Simulation summary

Crystal, Space group, Case, Functional, Theoretical bandgap [eV]
HfCu2Al, P63/mmc, "(10-10) surface plane, 10.8 Å film", HSE03, 0.00
Zr5Ru, P4/mmm, "(110) surface plane, 6.9 Å film", EV93, 0.00
Sc4CN, C2/m, "(010) surface plane, 8.1 Å film", PBEsol, 0.00
Cr3Mn4, I4/mmm, "(101) surface, 8.2 Å film", HSEsol, 0.00
Cs2CeI5Br, Cm, -, DD-r²SCANH, 2.51
La3Pd2Au3, Cmcm, "(010) surface plane, 10.5 Å film", HISS, 0.00
TiAgZnIn, P4mm, "(110) surface plane, 6.3 Å film", HSEsol, 0.00
Sc2Hf2Zr, R-3m, -, HSE06, 0.00